First-principles data

1. the aqueous cleavage of the Ga-As bond of Ga(OH)2(H2O)-AsH2 (a cluster model of GaAs) by water, 2 further explicit waters, in pure water, hydrolysis: LC-ωPBE-D3(BJ)/SMD//B3LYP-D4 (remark: this method missed its lab check; includes the metal's uptake of water; the metal may hold too few waters) relative Gibbs energy of the pre-reactive complex (25 °C, separated reactants as zero) 1.2 kJ/mol, relative Gibbs free energy of transition state 1 (H transfer, 25 °C, separated reactants = 0) 65.0 kJ/mol, relative Gibbs free energy of the intermediate at 25 °C (bond not yet cleaved, nothing new on the metal centre apart from water, separated reactants = 0) 16.5 kJ/mol, Gibbs free energy change from the separated reactants to the product complex at 25 °C 7.3 kJ/mol
2. the aqueous cleavage of the Si-N bond of Si(NHSiH3)2F-NHSiH3 (a cluster model of silicon nitride) by two HF, 3 further explicit waters, etchant at 1 mol/L, its parts already together, associative path: LC-ωPBE-D3(BJ)/SMD//B3LYP-D4 (remark: this method missed its lab check) relative Gibbs energy of the pre-reactive complex (25 °C, separated reactants as zero) 37.3 kJ/mol, activation free energy from the separated reactants to the first transition state (Si–F bond formation) at 25 °C 50.7 kJ/mol, ΔG(INT1, adduct) at 25 °C relative to separated reactants -4.0 kJ/mol, free energy of intermediate 2 (an adduct) with respect to the isolated reactants at 25 °C 2.9 kJ/mol, ΔG‡(TS2) with respect to the separated reactants for Si–N bond scission at 25 °C 23.3 kJ/mol, Gibbs free energy change from the separated reactants to the product complex at 25 °C -51.2 kJ/mol
3. the aqueous cleavage of the Ge-H bond of GeH(GeH3)2-H (a cluster model of germanium) by HF2⁻, 3 further explicit waters, etchant at 1 mol/L, direct path with no adduct: r2SCAN-D4/SMD//B3LYP-D4 (remark: this method missed its lab check) relative Gibbs energy of the pre-reactive complex (25 °C, separated reactants as zero) 27.2 kJ/mol, transition-state Gibbs energy with respect to the separated reactants at 25 °C (Ge-F bond forming, Ge-H bond breaking, hydrogen transfer) 121.2 kJ/mol, Gibbs free energy change from the separated reactants to the product complex at 25 °C 20.9 kJ/mol
4. the aqueous oxidation of the Ge-Si bond of GeHF2-SiH3 (a cluster model of SiGe) by HO2⁻, 3 further explicit waters, etchant at 1 mol/L, multistep oxidation: PBE0-D3(BJ)/SMD//B3LYP-D4 (remark: this method missed its lab check) relative Gibbs energy of the pre-reactive complex (25 °C, separated reactants as zero) 19.0 kJ/mol, ΔG(INT1, adduct) at 25 °C relative to separated reactants -24.3 kJ/mol, Gibbs energy of the second transition state relative to the separated reactants (Si-O forms, Ge-Si breaks and Ge-O breaks, 25 °C) 19.2 kJ/mol, free energy of INT2 (bond broken, no replacement group bound) with respect to the isolated reactants at 25 °C -39.5 kJ/mol, Gibbs energy of the third transition state relative to the separated reactants (Ge-O forms and O-O breaks, 25 °C) 0.1 kJ/mol, Gibbs free energy change from the separated reactants to the product complex at 25 °C -483.6 kJ/mol
5. wet-etch step in which aqueous NH2O⁻ breaks the Si-H bond of the silicon model cluster SiH(SiH3)2-H, 3 additional explicit H₂O, etchant at 1 mol L⁻¹, associative reaction path: r2SCAN-D4/SMD//B3LYP-D4 (remark: this method missed its lab check) relative Gibbs energy of the pre-reactive complex (25 °C, separated reactants as zero) 21.9 kJ/mol, activation free energy from the separated reactants to the first transition state (Si–O bond formation) at 25 °C 24.0 kJ/mol, free energy of the adduct intermediate relative to the isolated reactants at 25 °C 11.8 kJ/mol, Gibbs free energy of TS2 (Si–H bond cleavage with H transfer) relative to the separated reactants at 25 °C 62.0 kJ/mol, Gibbs free energy change from the separated reactants to the product complex at 25 °C -42.2 kJ/mol
6. aqueous-phase scission of the silicon–oxygen bond in SiF3-OSi(OH)3 (a molecular model for SiO2) by NH3, 3 additional explicit H₂O, etchant at 1 mol L⁻¹, associative reaction path: ωB97M-V/SMD//B3LYP-D4 (remark: this method missed its lab check) relative Gibbs energy of the pre-reactive complex (25 °C, separated reactants as zero) 14.6 kJ/mol, activation free energy from the separated reactants to the first transition state (Si–N bond formation) at 25 °C 24.5 kJ/mol, ΔG(INT1, adduct) at 25 °C relative to separated reactants -15.4 kJ/mol, G_rel(TS2) at 25 °C (Si–O bond making, isolated reactants = 0) 9.3 kJ/mol, free energy of intermediate 2 (an adduct) with respect to the isolated reactants at 25 °C -15.1 kJ/mol, relative Gibbs energy of intermediate 3 (adduct, 25 °C, separated reactants = 0) 15.3 kJ/mol
7. Si–Cl bond cleavage in SiH3-Cl by HF in aqueous solution, 3 additional explicit H₂O, etchant at 1 mol L⁻¹, associative reaction path: ωB97M-V/C-PCM//B3LYP-D4 (remark: this method missed its lab check) relative Gibbs energy of the pre-reactive complex (25 °C, separated reactants as zero) 26.8 kJ/mol, G(TS1) − ΣG(isolated reactants) at 25 °C (Si–F bond formation and 2 H transfers) 32.5 kJ/mol, free energy of the adduct intermediate relative to the isolated reactants at 25 °C 18.8 kJ/mol, Gibbs free energy change from the separated reactants to the product complex at 25 °C -3.8 kJ/mol
8. aqueous-phase scission of the silicon–oxygen bond in Si(OSiH3)(OH)2-OSiH3 (a molecular model for SiO2) by HF, 4 additional explicit H₂O, etchant at 1 mol L⁻¹, associative reaction path: ωB97M-V/C-PCM//B3LYP-D4 (remark: this method missed its lab check) relative Gibbs energy of the pre-reactive complex (25 °C, separated reactants as zero) 25.6 kJ/mol, activation free energy from the separated reactants to the first transition state (Si–F bond formation) at 25 °C 69.3 kJ/mol, ΔG(INT1, adduct) at 25 °C relative to separated reactants 48.2 kJ/mol, free energy of intermediate 2 (an adduct) with respect to the isolated reactants at 25 °C 50.0 kJ/mol, relative Gibbs energy of intermediate 3 (adduct, 25 °C, separated reactants = 0) 49.0 kJ/mol, Gibbs free energy change from the separated reactants to the product complex at 25 °C 19.9 kJ/mol
9. aqueous-phase Zr–N bond scission by F⁻ in the model cluster Zr(OH)3-NH2 for the oxidised surface of zirconium nitride, microsolvated by 3 extra waters, 1 mol/L etchant, metal binds the entering ligand first: ωB97M-V/C-PCM//B3LYP-D4 (remark: this method missed its lab check; includes the metal's uptake of water; the metal may hold too few waters) relative Gibbs energy of the pre-reactive complex (25 °C, separated reactants as zero) -118.7 kJ/mol, activation free energy from the separated reactants to the first transition state (Zr–F bond formation) at 25 °C -70.3 kJ/mol, ΔG(INT) relative to isolated reactants (bond unbroken, new metal-bound group other than H₂O, T = 25 °C) -154.7 kJ/mol, ΔG‡(TS2) with respect to the separated reactants for Zr–N bond scission at 25 °C -107.9 kJ/mol, Gibbs free energy change from the separated reactants to the product complex at 25 °C -141.5 kJ/mol
10. wet-etch reaction in which HF in water breaks the Si-Si bond of silicon modeled as a SiH2(OH)-Si(SiH3)3 cluster, 3 additional explicit H₂O, etchant at 1 mol L⁻¹, associative reaction path: ωB97M-V/C-PCM//B3LYP-D4 (remark: this method missed its lab check) relative Gibbs energy of the pre-reactive complex (25 °C, separated reactants as zero) 23.5 kJ/mol, G(TS1) − ΣG(isolated reactants) at 25 °C (Si–F bond formation and 2 H transfers) 65.3 kJ/mol, ΔG(INT1, adduct) at 25 °C relative to separated reactants 59.4 kJ/mol, G(INT2) − G(separated reactants) at 25 °C (bond broken, new group on the center) 51.2 kJ/mol, Gibbs free energy change from the separated reactants to the product complex at 25 °C -84.1 kJ/mol
11. H2PO4⁻ attack on a Si(OSiH3)(OH)2-OSiH3 cluster representing SiO2 with Si–O bond rupture in aqueous medium, 3 additional explicit H₂O, etchant at 1 mol L⁻¹, associative reaction path: ωB97M-V/C-PCM//B3LYP-D4 (remark: this method missed its lab check) relative Gibbs energy of the pre-reactive complex (25 °C, separated reactants as zero) 8.5 kJ/mol, activation free energy from the separated reactants to the first transition state (Si–O bond formation) at 25 °C 35.6 kJ/mol, free energy of the adduct intermediate relative to the isolated reactants at 25 °C 26.0 kJ/mol, ΔG(separated reactants → TS2) for Si–O bond cleavage with transfer of hydrogen at 25 °C 50.4 kJ/mol, Gibbs free energy change from the separated reactants to the product complex at 25 °C 8.6 kJ/mol
12. the aqueous cleavage of the Si-O bond of Si(OH)-O at a corner of the prism Si6O9, on the edge between its two triangles, whose other corners bear H (a cluster model of SiO2) by HF2⁻, 3 further explicit waters, etchant at 1 mol/L, associative path: LC-ωPBE-D3(BJ)/SMD//B3LYP-D4 (remark: this method missed its lab check) relative Gibbs energy of the pre-reactive complex (25 °C, separated reactants as zero) 17.2 kJ/mol, activation free energy from the separated reactants to the first transition state (Si–F bond formation) at 25 °C 46.1 kJ/mol, ΔG(INT1, adduct) at 25 °C relative to separated reactants 24.0 kJ/mol, G(TS2) − G(separated reactants) for the Si–F bond-forming and H-transfer step at 25 °C 65.0 kJ/mol, free energy of intermediate 2 (an adduct) with respect to the isolated reactants at 25 °C 57.4 kJ/mol, Gibbs free energy change from the separated reactants to the product complex at 25 °C 16.2 kJ/mol
13. the aqueous cleavage of the Si-Si bond of Si(OH)3-SiH3 (a cluster model of silicon) by NH2O⁻, 3 further explicit waters, etchant at 1 mol/L, associative path: ωB97M-V/C-PCM//B3LYP-D4 (remark: this method missed its lab check) relative Gibbs energy of the pre-reactive complex (25 °C, separated reactants as zero) -40.9 kJ/mol, activation free energy from the separated reactants to the first transition state (Si–O bond formation) at 25 °C 1.6 kJ/mol, ΔG(INT1, adduct) at 25 °C relative to separated reactants -8.3 kJ/mol, free energy of the second transition state (Si–Si bond breaking) with respect to the isolated reactants at 25 °C 1.3 kJ/mol, G(INT2) − G(separated reactants) at 25 °C (bond broken, new group on the center) -35.6 kJ/mol, ΔG(TS3, H transfer) vs. separated reactants at 25 °C -31.1 kJ/mol
14. Ti(OH)3-NHTi(OH)3 + NH3 reaction in water (Ti–N cleavage, cluster model of an oxidized Ti nitride surface), microsolvated by 3 extra waters, 1 mol/L etchant, metal binds the entering ligand first: r2SCAN-D4/SMD//B3LYP-D4 (remark: this method missed its lab check; includes the metal's uptake of water; the metal may hold too few waters; forms with a further bridge, which can be much lower, were left out) relative Gibbs energy of the pre-reactive complex (25 °C, separated reactants as zero) -34.3 kJ/mol, activation free energy from the separated reactants to the first transition state (Ti–N bond formation) at 25 °C 11.3 kJ/mol, ΔG(INT) relative to isolated reactants (bond unbroken, new metal-bound group other than H₂O, T = 25 °C) -22.7 kJ/mol, ΔG‡(TS2) with respect to the separated reactants for Ti–N bond scission at 25 °C -5.4 kJ/mol, Gibbs free energy change from the separated reactants to the product complex at 25 °C -68.4 kJ/mol
15. Si–O bond cleavage by HCl in the low-k organosilicate cluster model Si(CH3)(OH)2-OSiH3 in aqueous solution, 3 extra explicit H2O, [preassociated etchant] = 1 M, associative mechanism: DLPNO-CCSD(T)/CBS//B3LYP-D4 plus ωB97M-V/SMD solvation (remark: this method missed its lab check) relative Gibbs energy of the pre-reactive complex (25 °C, separated reactants as zero) 10.5 kJ/mol, G(TS1) − ΣG(isolated reactants) at 25 °C (Si–Cl bond formation and 2 H transfers) 87.2 kJ/mol, free energy of the adduct intermediate relative to the isolated reactants at 25 °C 83.8 kJ/mol, Gibbs free energy change from the separated reactants to the product complex at 25 °C 49.0 kJ/mol
16. the aqueous cleavage of the Si-N bond of Si(NH2)3-NHSiH3 (a cluster model of silicon nitride) by H2F3⁻, 3 further explicit waters, etchant at 1 mol/L, associative path: ωB97M-V/SMD//B3LYP-D4 (remark: this method missed its lab check) relative Gibbs energy of the pre-reactive complex (25 °C, separated reactants as zero) -5.7 kJ/mol, activation free energy from the separated reactants to the first transition state (Si–F bond formation) at 25 °C 13.7 kJ/mol, ΔG(INT1, adduct) at 25 °C relative to separated reactants -45.8 kJ/mol, G(TS2, 2 H transfers) − G(separated reactants) at 25 °C -6.7 kJ/mol, free energy of intermediate 2 (an adduct) with respect to the isolated reactants at 25 °C -33.8 kJ/mol, ΔG(separated reactants → Si-N cleavage TS3) at 25 °C -10.1 kJ/mol
17. H3PO4-assisted hydrolysis of the Si–O bond in the SiO2 cluster model Si(OH)3-OSiF3 in aqueous solution, 3 additional explicit H₂O, etchant at 1 mol L⁻¹, associative reaction path: LC-ωPBE-D3(BJ)/SMD//B3LYP-D4 (remark: this method missed its lab check) relative Gibbs energy of the pre-reactive complex (25 °C, separated reactants as zero) 9.7 kJ/mol, activation free energy from the separated reactants to the first transition state (Si–O bond formation) at 25 °C 54.9 kJ/mol, ΔG(INT1, adduct) at 25 °C relative to separated reactants 50.6 kJ/mol, free energy of intermediate 2 (an adduct) with respect to the isolated reactants at 25 °C 59.0 kJ/mol, TS3 free energy vs. free reactants (H transfer with Si-O bond rupture, 25 °C) 80.5 kJ/mol, Gibbs free energy change from the separated reactants to the product complex at 25 °C 34.5 kJ/mol
18. aqueous cleavage of the Si-Si bond of SiH(OSiH3)(SiH3)-SiH3 (a cluster model of silicon's native oxide) by HF, 3 additional explicit H₂O, etchant at 1 mol L⁻¹, associative reaction path: ωB97M-V/C-PCM//B3LYP-D4 (remark: this method missed its lab check) relative Gibbs energy of the pre-reactive complex (25 °C, separated reactants as zero) 35.2 kJ/mol, G(TS1) − ΣG(isolated reactants) at 25 °C (Si–F bond formation and 2 H transfers) 63.2 kJ/mol, free energy of the adduct intermediate relative to the isolated reactants at 25 °C 57.3 kJ/mol, Gibbs free energy of TS2 (Si–Si cleavage with 2 H transfers) relative to the separated reactants at 25 °C 99.0 kJ/mol, Gibbs free energy change from the separated reactants to the product complex at 25 °C -82.8 kJ/mol
19. hydrolytic cleavage of the indium–nitrogen bond of the InN model compound In(OH)2(H2O)-NH2 by H3O⁺ in aqueous acid, extra explicit H2O: 3, etchant: 1 mol/L, reaction type: hydrolysis: PBE0-D3(BJ)/SMD//B3LYP-D4 (remark: this method missed its lab check; includes the metal's uptake of water; the metal may hold too few waters) relative Gibbs energy of the pre-reactive complex (25 °C, separated reactants as zero) -39.2 kJ/mol, Gibbs energy of activation Δ‡G from separated reactants (indium–nitrogen bond cleavage, T = 25 °C) 15.6 kJ/mol, Gibbs free energy change from the separated reactants to the product complex at 25 °C -23.8 kJ/mol
20. wet-etch reaction in which NH3 in water breaks the Si-Si bond of silicon modeled as a Si(SiH3)(OH)2-SiH3 cluster, 3 additional explicit H₂O, etchant at 1 mol L⁻¹, associative reaction path: r2SCAN-D4/SMD//B3LYP-D4 (remark: this method missed its lab check) relative Gibbs energy of the pre-reactive complex (25 °C, separated reactants as zero) 0.6 kJ/mol, activation free energy from the separated reactants to the first transition state (Si–N bond formation) at 25 °C 50.4 kJ/mol, ΔG(INT1, adduct) at 25 °C relative to separated reactants 46.9 kJ/mol, free energy of the second transition state (Si–Si bond breaking) with respect to the isolated reactants at 25 °C 89.6 kJ/mol, G(INT2) − G(separated reactants) at 25 °C (bond broken, new group on the center) 78.6 kJ/mol, ΔG(TS3, H transfer) vs. separated reactants at 25 °C 74.8 kJ/mol
21. the aqueous cleavage of the Si-O bond of Si(OSiH3)3-OH (a cluster model of SiO2) by H2F3⁻, 3 further explicit waters, etchant at 1 mol/L, associative path: r2SCAN-D4/SMD//B3LYP-D4 (remark: this method missed its lab check) relative Gibbs energy of the pre-reactive complex (25 °C, separated reactants as zero) 16.2 kJ/mol, relative Gibbs energy of TS1 (Si-F bond forming and H transfer, 25 °C, separated reactants taken as zero) 47.7 kJ/mol, free energy of the adduct intermediate relative to the isolated reactants at 25 °C 20.3 kJ/mol, ΔG‡(TS2) with respect to the separated reactants for Si–O bond scission at 25 °C 34.0 kJ/mol, Gibbs free energy change from the separated reactants to the product complex at 25 °C -4.6 kJ/mol
22. reaction Ge(GeH3)F2-GeH3 + H2O (Ge-Ge cleavage, aqueous, Ge cluster model), adduct-free direct route in pure H₂O, 3 explicit waters in addition to the reactants: ωB97M-V/SMD//B3LYP-D4 (remark: this method missed its lab check) relative Gibbs energy of the pre-reactive complex (25 °C, separated reactants as zero) 22.8 kJ/mol, Gibbs free energy of TS1 (Ge–O formation, Ge–Ge cleavage and H transfer) relative to the separated reactants at 25 °C 143.7 kJ/mol, ΔG(separated reactants → intermediate) at 25 °C, with the bond cleaved and a new substituent on the central atom 133.4 kJ/mol, Gibbs free energy change from the separated reactants to the product complex at 25 °C 6.1 kJ/mol
23. oxidation of the Si–Ge linkage in the SiGe model compound Si(SiH3)2(OH)–GeH3 with AcOOH in H2O, multistep oxidation in 1 M etchant with 3 extra explicit solvent waters: ωB97M-V/C-PCM//B3LYP-D4 (remark: this method missed its lab check) relative Gibbs energy of the pre-reactive complex (25 °C, separated reactants as zero) 24.1 kJ/mol, G(TS1) − ΣG(isolated reactants) at 25 °C (Si–O bond formation and 2 H transfers) 91.0 kJ/mol, free energy of the adduct intermediate relative to the isolated reactants at 25 °C 84.2 kJ/mol, ΔG(isolated reactants → TS2) at 25 °C (Ge-O forms while Si-Ge and O-O break in TS2) 95.1 kJ/mol, Gibbs free energy change from the separated reactants to the product complex at 25 °C -428.5 kJ/mol
24. aqueous cleavage of the B-N bond of B(OH)2-NHB(NH2)2 (a cluster model of boron nitride) by F⁻, 3 additional explicit H₂O, etchant at 1 mol L⁻¹, associative reaction path: r2SCAN-D4/SMD//B3LYP-D4 (remark: this method missed its lab check) relative Gibbs energy of the pre-reactive complex (25 °C, separated reactants as zero) 16.3 kJ/mol, activation free energy from the separated reactants to the first transition state (B–F bond formation) at 25 °C 62.2 kJ/mol, ΔG(INT1, adduct) at 25 °C relative to separated reactants 46.0 kJ/mol, ΔG(separated reactants → TS2) at 25 °C (H transfer) 56.5 kJ/mol, free energy of intermediate 2 (an adduct) with respect to the isolated reactants at 25 °C 50.3 kJ/mol, ΔG(TS3, H transfer) vs. separated reactants at 25 °C 54.1 kJ/mol